crystal & case & functional & remark & result \\
\hline
amorphous In-Ga-Zn oxide (In:Ga:Zn = 3:1:2) & O atom (bonded to 2 In and 1 Ga at 1.85 to 2.20 Å), defect-free, quenched sample 3 & r²SCAN & such values missed their lab check; a learned potential made the glass & quadrupole coupling C_Q of ¹⁷O 5.05 MHz; field-gradient asymmetry η 0.28 \\
non-crystalline InGaZnO$_{4}$ & O atom (bonded to 2 In, 1 Ga and 1 Zn; 3.01 Å from the defect) at an O vacancy holding one H (charge -1; as H on metal; the missing O was bonded to 3 In and 1 Ga; nearest metals In at 2.1 Å, In at 2.3 Å, Ga at 2.4 Å, In at 2.6 Å and Ga at 3.7 Å) & LAK on r2SCAN geometries & such values missed their lab check; a learned potential made the glass; metals trap two of the electrons, and in HSE06 such forms are almost never as stable as charge +1 & quadrupole coupling C_Q of ¹⁷O -1.47 MHz \\
amorphous oxide with a metal composition of In:Ga:Zn = 1:3:2 & O atom (bonded to 1 Ga and 2 Zn at 1.82 to 1.97 Å), no defects, quench #7 & r²SCAN & such values missed their lab check; a learned potential made the glass & quadrupole coupling C_Q of ¹⁷O 4.68 MHz; field-gradient asymmetry η 0.73 \\
amorphous oxide of In and Zn in the atomic ratio 1:3 & O atom (bonded to 2 In and 2 Zn at 2.01 to 2.32 Å), no defects, quench #1 & r2SCAN with semicore states & such values missed their lab check; a learned potential made the glass & quadrupole coupling C_Q of ¹⁷O 3.30 MHz \\
amorphous oxide with a metal composition of In:Ga:Zn = 1:1:4 & O atom (neighbours Zn at 1.87 Å (which has 4 O), Zn at 1.89 Å (4 O), Zn at 1.89 Å (5 O); 1.98 Å from the defect) at an O vacancy (charge +2; the missing O was bonded to 1 Ga and 3 Zn; nearest metals Zn at 1.8 Å, Zn at 2.3 Å, Zn at 2.3 Å, Ga at 2.3 Å and Ga at 3.2 Å) & r²SCAN & such values missed their lab check; a learned potential made the glass; includes a lasting rearrangement of the glass & quadrupole coupling C_Q of ¹⁷O 3.60 MHz; field-gradient asymmetry η 0.27 \\
amorphous oxide of In and Ga in the atomic ratio 1:1 & O atom (bonded to 3 In and 1 Ga; 3.51 Å from the defect) at interstitial H (charge +1; as a hydroxyl; nearest metals Ga at 2.4 Å, In at 2.7 Å, Ga at 2.8 Å, In at 2.9 Å and In at 3.1 Å) & r²SCAN & such values missed their lab check; a learned potential made the glass; includes a lasting rearrangement of the glass & quadrupole coupling C_Q of ¹⁷O 3.68 MHz; field-gradient asymmetry η 0.26 \\
amorphous oxide of In and Zn in the atomic ratio 1:5 & O atom (bonded to 1 In and 3 Zn; 3.09 Å from the defect) at an O vacancy holding one H (charge +1; as H on metal; the missing O was bonded to 4 Zn; nearest metals Zn at 1.8 Å, Zn at 1.8 Å, Zn at 2.4 Å, Zn at 2.9 Å and Zn at 3.1 Å) & HSE06 on r2SCAN geometries & such values missed their lab check; a learned potential made the glass & quadrupole coupling C_Q of ¹⁷O -2.57 MHz \\
amorphous In-Ga-Zn oxide (In:Ga:Zn = 4:2:3) & O atom (bonded to 3 In and 1 Zn at 1.95 to 2.25 Å), defect-free, quenched sample 5 & LAK on r2SCAN geometries & such values missed their lab check; a learned potential made the glass; the sign means little, as η is near 1 & quadrupole coupling C_Q of ¹⁷O -1.46 MHz \\
amorphous In-Ga-Zn oxide (In:Ga:Zn = 1:3:6) & O atom (bonded to 2 Ga and 1 Zn; 3.04 Å from the defect) at an O vacancy (charge +2; the missing O was bonded to 1 Ga and 3 Zn; nearest metals Zn at 2.1 Å, Ga at 2.3 Å, Zn at 2.5 Å, Zn at 2.6 Å and Zn at 3.1 Å) & LAK on r2SCAN geometries & such values missed their lab check; a learned potential made the glass; includes a lasting rearrangement of the glass & quadrupole coupling C_Q of ¹⁷O 4.84 MHz \\
non-crystalline In$_{2}$O$_{3}$ & O atom (bonded to 3 In; 2.93 Å from the defect) at interstitial H (charge +1; as a hydroxyl; nearest metals In at 2.5 Å, In at 2.5 Å, In at 2.7 Å, In at 2.8 Å and In at 2.9 Å) & HSE06 on r2SCAN geometries & such values missed their lab check; a learned potential made the glass & quadrupole coupling C_Q of ¹⁷O 5.27 MHz \\
amorphous In-Ga-Zn oxide (In:Ga:Zn = 4:1:1) & O atom (bonded to 2 In and 2 Zn at 1.99 to 2.25 Å), defect-free, quenched sample 1 & HSE06 on r2SCAN geometries & such values missed their lab check; a learned potential made the glass; the sign means little, as η is near 1 & quadrupole coupling C_Q of ¹⁷O -1.62 MHz \\
amorphous oxide with a metal composition of In:Ga:Zn = 1:2:1 & O atom (bonded to 2 In, 1 Ga and 1 Zn; 3.83 Å from the defect) at an O vacancy holding one H (charge -1; as H on metal; the missing O was bonded to 2 In and 1 Ga; nearest metals Ga at 1.6 Å, In at 1.9 Å, In at 2.3 Å, In at 3.2 Å and Zn at 3.3 Å) & LAK on r2SCAN geometries & such values missed their lab check; a learned potential made the glass; metals trap two of the electrons, and in HSE06 such forms are almost never as stable as charge +1 & quadrupole coupling C_Q of ¹⁷O -3.44 MHz \\
amorphous oxide with a metal composition of In:Ga:Zn = 10:1:1 & O atom (bonded to 3 In; 3.52 Å from the defect) at an O vacancy holding one H (charge +1; as H on metal; the missing O was bonded to 3 In; nearest metals In at 2.1 Å, In at 2.2 Å, In at 2.3 Å, In at 3.5 Å and In at 3.8 Å) & LAK on r2SCAN geometries & such values missed their lab check; a learned potential made the glass & quadrupole coupling C_Q of ¹⁷O 4.81 MHz \\
amorphous oxide with a metal composition of In:Ga:Zn = 1:1:2 & O atom (bonded to 2 Ga and 1 Zn; 2.84 Å from the defect) at an O vacancy holding one H (charge +1; as H on metal; the missing O was bonded to 2 Ga and 1 Zn; nearest metals Ga at 1.8 Å, Ga at 2.1 Å, Ga at 3.2 Å, Zn at 3.4 Å and Zn at 3.4 Å) & LAK on r2SCAN geometries & such values missed their lab check; a learned potential made the glass; includes a lasting rearrangement of the glass & quadrupole coupling C_Q of ¹⁷O -5.30 MHz \\
amorphous oxide of In and Ga in the atomic ratio 2:1 & O atom (bonded to 2 In and 2 Ga at 1.90 to 2.33 Å), no defects, quench #2 & r²SCAN & such values missed their lab check; a learned potential made the glass & quadrupole coupling C_Q of ¹⁷O 2.28 MHz; field-gradient asymmetry η 0.87 \\